Computed values

Crystal & Space group & System & Theory & ρ [g/cm^3] & Average nearest-neighbor distance ⟨dNN⟩ [Å] & Minimum first-shell distance around Co [Å] & Maximum first-shell bond length around cobalt [Å] & Average strain perpendicular to the loading direction [%] \\
\hline
iron cobalt germanide Fe2CoGe & F-43m & +1% uniaxial strain along [001] & GGA-PBEsol & 9.028 & 2.440 & 2.440 & 2.440 & -0.410 \\